Computed values

BaY2O2 in I4/mmm was studied in r2SCAN+rVV10, where its net magnetization equals 0.00 μB/atom.
AuGe2 in Pa-3, cubic was studied in r2SCAN, where its net magnetization equals 0.00 μB/atom.
BaGa2Se4 in Cccm was studied in HSE06, where its net magnetization equals 0.00 μB/atom.
Within r2SCAN, Zr5Si3 in I4/mcm is found to have a net magnetization of 0.00 μB/atom.